Calculated properties

r²SCAN gives Hf4 Rh5 Sc1 (No. 123) an ε″ (interband, 3 eV) of 7.7 and an ε″ (interband, 5 eV) of 13.